intermediate in the aqueous cleavage of the Si-Br bond of SiH3-Br by HF, 3 further explicit waters, etchant at 1 mol/L, associative path; at this point: adduct
functional: ωB97M-V/SMD//B3LYP-D4
Si(central)–Br(leaving) Wiberg index: 0.35
central Si atomic charge (IAO): 0.96 e
leaving-bromine IAO charge: -0.76 e
Si–F Wiberg index for the newly created bond: 0.46